{"formula": "Cs2Bi2US6", "sg": "C2/m", "xc": "r²SCAN+rVV10", "minimum U–S interatomic distance [Å]": 2.72, "minimum Bi–S interatomic distance [Å]": 2.83, "minimum Cs–S interatomic distance [Å]": 3.49}
{"formula": "orthorhombic V2Ni3Ru3", "sg": "No. 47", "xc": "DFT (r2SCAN)", "shortest Ni–Ni distance [Å]": 2.51, "minimum V–Ru interatomic distance [Å]": 2.53, "minimum Ni–Ru interatomic distance [Å]": 2.55}
{"formula": "K2HfF6", "sg": "Fm-3m", "xc": "DFT (r2SCAN)", "minimum Hf–F interatomic distance [Å]": 1.99, "minimum K–F interatomic distance [Å]": 3.01}
{"formula": "tetragonal Ce2PdIn8", "sg": "No. 123", "xc": "DFT (r2SCAN)", "minimum Pd–In interatomic distance [Å]": 2.80, "shortest In–In distance [Å]": 3.00, "minimum Ce–In interatomic distance [Å]": 3.28}
{"formula": "orthorhombic Sr2Cu3Ga5", "sg": "No. 72", "xc": "DFT (r2SCAN)", "minimum Cu–Ga interatomic distance [Å]": 2.50, "minimum Sr–Ga interatomic distance [Å]": 3.20}
{"formula": "BaAl2Se4", "sg": "I4/m", "xc": "r²SCAN+rVV10", "minimum Al–Se interatomic distance [Å]": 2.39, "minimum Ba–Se interatomic distance [Å]": 3.34}
{"formula": "monoclinic LaBSe3", "sg": "No. 14", "xc": "DFT (r2SCAN)", "shortest B–B distance [Å]": 1.70, "minimum B–Se interatomic distance [Å]": 2.07, "minimum La–Se interatomic distance [Å]": 3.04}
{"formula": "rhombohedral AgAu6Sn8", "sg": "No. 148", "xc": "DFT (r2SCAN)", "minimum Au–Sn interatomic distance [Å]": 2.74, "minimum Ag–Au interatomic distance [Å]": 3.16}
{"formula": "monoclinic La2FeSi2", "sg": "No. 12", "xc": "DFT (r2SCAN)", "minimum Fe–Si interatomic distance [Å]": 2.40, "minimum La–Si interatomic distance [Å]": 3.01}
{"formula": "monoclinic Cs2VSe2S", "sg": "No. 12", "xc": "r²SCAN+rVV10", "minimum V–S interatomic distance [Å]": 2.23, "minimum V–Se interatomic distance [Å]": 2.27, "minimum Cs–Se interatomic distance [Å]": 3.56}
{"formula": "Sr8AsP5", "sg": "I-4", "xc": "r²SCAN+rVV10", "minimum Sr–P interatomic distance [Å]": 3.05, "minimum Sr–As interatomic distance [Å]": 3.11}
{"formula": "CsNa(SH)2", "sg": "I4/m", "xc": "DFT (r2SCAN)", "minimum H–S interatomic distance [Å]": 1.35, "minimum Na–S interatomic distance [Å]": 2.77, "minimum Cs–S interatomic distance [Å]": 3.72}
{"formula": "monoclinic C14H10Br2HgN4S2", "sg": "No. 15", "xc": "r²SCAN+rVV10", "minimum C–H interatomic distance [Å]": 1.08, "minimum C–N interatomic distance [Å]": 1.32, "minimum C–S interatomic distance [Å]": 1.76, "minimum Hg–N interatomic distance [Å]": 2.49, "minimum Hg–Br interatomic distance [Å]": 2.55}
{"formula": "rhombohedral EuIr3Ge7", "sg": "No. 167", "xc": "DFT (r2SCAN)", "minimum Ir–Ge interatomic distance [Å]": 2.51, "minimum Eu–Ir interatomic distance [Å]": 3.21}
{"formula": "orthorhombic Na4SnCl6", "sg": "No. 63", "xc": "DFT (r2SCAN)", "minimum Na–Cl interatomic distance [Å]": 2.75, "minimum Sn–Cl interatomic distance [Å]": 2.82}
{"formula": "monoclinic Cs2RuI2F4", "sg": "No. 12", "xc": "r²SCAN+rVV10", "minimum Ru–F interatomic distance [Å]": 1.93, "minimum Ru–I interatomic distance [Å]": 2.70, "minimum Cs–F interatomic distance [Å]": 3.02}
{"formula": "C22H28CoN2O10", "sg": "P-1", "xc": "r²SCAN+rVV10", "minimum H–O interatomic distance [Å]": 0.98, "minimum H–C interatomic distance [Å]": 1.08, "minimum C–O interatomic distance [Å]": 1.26, "minimum N–C interatomic distance [Å]": 1.33, "shortest C–C distance [Å]": 1.37, "minimum Co–O interatomic distance [Å]": 2.03}
{"formula": "tetragonal Mn2Ge", "sg": "No. 139", "xc": "DFT (r2SCAN)", "minimum Mn–Ge interatomic distance [Å]": 2.54}
{"formula": "triclinic In11Sb3O24", "sg": "No. 1", "xc": "DFT (r2SCAN)", "minimum Sb–O interatomic distance [Å]": 1.95, "minimum In–O interatomic distance [Å]": 2.05}
{"formula": "orthorhombic LaNi2Sn", "sg": "No. 51", "xc": "DFT (r2SCAN)", "shortest Ni–Ni distance [Å]": 2.54, "minimum Ni–Sn interatomic distance [Å]": 2.58, "minimum La–Ni interatomic distance [Å]": 2.70}
{"formula": "tetragonal SrLa14Mg", "sg": "No. 123", "xc": "DFT (r2SCAN)", "shortest La–La distance [Å]": 3.56, "minimum La–Mg interatomic distance [Å]": 3.65, "minimum Sr–La interatomic distance [Å]": 3.76}
{"formula": "NdMnGe", "sg": "P4/nmm", "xc": "DFT (r2SCAN)", "minimum Mn–Ge interatomic distance [Å]": 2.64, "minimum Nd–Ge interatomic distance [Å]": 3.12}
{"formula": "orthorhombic ZrNi6Zn6", "sg": "No. 71", "xc": "DFT (r2SCAN)", "minimum Ni–Zn interatomic distance [Å]": 2.41, "shortest Ni–Ni distance [Å]": 2.42, "minimum Zr–Zn interatomic distance [Å]": 2.77}
{"formula": "tetragonal TaMo2", "sg": "No. 139", "xc": "DFT (r2SCAN)", "shortest Mo–Mo distance [Å]": 2.72, "minimum Ta–Mo interatomic distance [Å]": 2.79}
{"formula": "tetragonal FrTl2Cl3", "sg": "No. 139", "xc": "r²SCAN+rVV10", "minimum Tl–Cl interatomic distance [Å]": 3.03, "minimum Fr–Cl interatomic distance [Å]": 3.33}
{"formula": "CuPuBr6", "sg": "C2/m", "xc": "r²SCAN+U+rVV10", "minimum Cu–Br interatomic distance [Å]": 2.46, "minimum Pu–Br interatomic distance [Å]": 2.68}
{"formula": "tetragonal V5CrGa2", "sg": "No. 139", "xc": "DFT (r2SCAN)", "minimum V–Cr interatomic distance [Å]": 2.54, "shortest V–V distance [Å]": 2.54, "minimum V–Ga interatomic distance [Å]": 2.65}
{"formula": "triclinic C18H17FN2O", "sg": "No. 2", "xc": "r²SCAN+rVV10", "minimum C–H interatomic distance [Å]": 1.08, "minimum C–N interatomic distance [Å]": 1.32, "minimum C–F interatomic distance [Å]": 1.35, "minimum C–O interatomic distance [Å]": 1.35, "shortest C–C distance [Å]": 1.37}
{"formula": "Y5Co2Ag2", "sg": "P-1", "xc": "DFT (r2SCAN)", "shortest Co–Co distance [Å]": 2.17, "minimum Y–Co interatomic distance [Å]": 2.87, "minimum Y–Ag interatomic distance [Å]": 2.97}
{"formula": "tetragonal CsLaTe4", "sg": "No. 125", "xc": "r²SCAN+rVV10", "shortest Te–Te distance [Å]": 2.79, "minimum La–Te interatomic distance [Å]": 3.33, "minimum Cs–Te interatomic distance [Å]": 3.92}
{"formula": "triclinic ZnSb4(NH3)6S7", "sg": "No. 2", "xc": "r²SCAN+rVV10", "minimum N–H interatomic distance [Å]": 1.02, "minimum Zn–N interatomic distance [Å]": 2.16, "minimum Sb–S interatomic distance [Å]": 2.35}
{"formula": "triclinic FeZrF6", "sg": "No. 2", "xc": "r²SCAN+U", "minimum Zr–F interatomic distance [Å]": 2.01, "minimum Fe–F interatomic distance [Å]": 2.02}